rhombohedral KScO2 in R-3m, ε_biax = +1.6% in the (0001) plane by GGA-PBE (remark: doubtful) => strain energy 5.291 meV per atom
rhombohedral Li2SbTaO6 in R3 by GGA-PBEsol (remark: doubtful: it includes the strain energy of another functional's geometry) => enthalpy of formation -2.2 eV per atom